Computed values

Within r2SCAN+rVV10 shifted to the HSE06 gap, K2TcI4Cl2 (C2/m, #12) is found to have a long-wavelength index of refraction of 2.22, an optical dielectric constant of 4.94, a real part of the complex refractive index at 589 nm of 2.66, a Δn (long-wavelength limit) of 0.268, a birefringence Δn at 589 nm of 0.707 and a photon energy at which the direct absorption coefficient reaches 1 μm⁻¹ of 2.18 eV. Sr3Sm2UN6 (C2/m, #12) was studied in r2SCAN shifted to the HSE06 gap, where its long-wavelength index of refraction equals 2.62, its optical dielectric constant equals 6.88, its real part of the complex refractive index at 589 nm equals 3.04, its Δn (long-wavelength limit) equals 0.119, its birefringence Δn at 589 nm equals 0.226 and its photon energy at which the direct absorption coefficient reaches 1 μm⁻¹ equals 2.22 eV.